Task: estimate the DFT-PBE result for ZnSnO3 (R32).
Answer: bulk modulus 152 GPa

Task: estimate the DFT-PBE result for monoclinic AsGa2AlN4 (No. 6) (remark: without LO-TO splitting).
Answer: highest zone-center phonon 793 cm⁻¹

Task: estimate the DFT-PBEsol result for rhombohedral ordered Sn0.1Si0.9 (No. 160) (lattice fixed to that of GeSi9).
Answer: density of states within about 0.2 eV of the Fermi level 0.097 states/eV per atom

Task: estimate the rev-vdW-DF2 result for hexagonal NbTi3O8 (No. 186) (remark: doubtful: it includes the strain energy of another functional's geometry).
Answer: formation energy -3.00 eV per atom

Task: estimate the DFT-PBEsol result for cubic GaSb (No. 216) (lattice fixed to that of InSb).
Answer: mean distance to the nearest neighbour 2.823 Å and mean distance from the Ga site to its 4 nearest neighbours 2.823 Å

Q: What does SevenNet-l3i5 (machine-learned potential) give for rhombohedral ordered In0.4Ga0.6N (No. 160)?
A: The volume is 13.5 Å³ per atom.

Q: What does PBE+D3(BJ) give for PbTiI6 (R3)?
A: The bulk modulus is 13 GPa.

Q: What does DFT-PBE give for cubic NbO (No. 221)?
A: The lattice constant a is 4.234 Å, the density is 7.150 g/cm³ and the mean distance to the nearest neighbour is 2.117 Å.
Experiment gives it a = 4.203 Å and a density of 7.26 g/cm³ (293 K).

Task: estimate the DFT-PBE result for rhombohedral CaSc2NbO6 (No. 155).
Answer: volume 12.7 Å³ per atom

Task: estimate the CHGNet 0.3.0 (machine-learned potential) result for monoclinic ordered Ge0.5Si1.5C3 (No. 8) (+1.2% equibiaxial strain in (010)) (remark: doubtful: it relaxed to a cell whose proportions differ from the given one's by over 8%).
Answer: energy relative to the unstrained cell 4.215 meV/atom and mean in-plane stress, positive in tension 5.771 GPa

Q: What does MS2 give for trigonal Co5CuSn6 (No. 164)?
A: The density of states within about 0.4 eV of the Fermi level is 0.690 states/eV per atom.

Task: estimate the DFT-PBEsol result for rhombohedral LiVF3 (No. 148) (-3% equibiaxial strain in (0001)).
Answer: strain normal to the (0001) plane 2.238 %

Q: What does GFN1-xTB (tight binding) give for orthorhombic B4N3P (No. 25)?
A: The volume is 10.1 Å³ per atom.

Q: What does SevenNet-l3i5 (machine-learned potential) give for tetragonal Mn2CoPd (No. 123) (uniaxially strained by -2% along [001])?
A: The volume is 13.5 Å³ per atom.

Q: What does SevenNet-l3i5 (machine-learned potential) give for hexagonal TaMnFe4 (No. 187)?
A: The bulk modulus is 142 GPa.

Task: estimate the optB88-vdW result for In2CO (P3m1).
Answer: volume 17.4 Å³ per atom